Simulation summary

K2YPuTe4 (P2/m) by r2SCAN+rVV10 → conduction-band effective mass 22.00 m₀
La2MoO6 (I41/acd) by DFT-r2SCAN → conduction-band effective mass 3.20 m₀
Na4NiTeO6 (P-1) by r2SCAN+U → conduction-band effective mass 0.46 m₀
K4TlCl5 (I4/m) by r2SCAN+rVV10 → conduction-band effective mass 0.69 m₀
FrLi2As (Pmmn) by r2SCAN+rVV10 → conduction-band effective mass 0.20 m₀
KLiICl (P3m1) by r2SCAN+rVV10 → conduction-band effective mass 0.40 m₀
C8H18N4O4 (P21/c) by r2SCAN+rVV10 → conduction-band effective mass 4.60 m₀
Na5CrBr8 (Cmmm) by r2SCAN+U+rVV10 → conduction-band effective mass 10.00 m₀